Calculated properties

GeO2 model cluster Ge(OH)3-OGe(OH)3 at the second intermediate of its germanium–oxygen bond cleavage by H3PO4 in aqueous medium, 2 further explicit waters, etchant at 1 mol/L, associative path; at this point: adduct | ωB97M-V/SMD//B3LYP-D4 | WBI(Ge–O_leaving) 0.34 | intrinsic atomic orbital partial charge on the central germanium atom 1.75 e | leaving-oxygen IAO charge -0.80 e
first saddle point along the Ge–O bond-breaking path for Ge(OGeH3)2(OH)-OGeH3 (GeO2 cluster model) + H2O in the aqueous phase, 3 further explicit waters, in pure water, associative path; at this point: Ge-O forms and 2 H transfers | ωB97M-V/SMD//B3LYP-D4 | WBI(Ge–O_leaving) 0.68 | intrinsic atomic orbital partial charge on the central germanium atom 1.69 e | leaving-oxygen IAO charge -0.92 e | Ge-O WBO (bond being formed) 0.56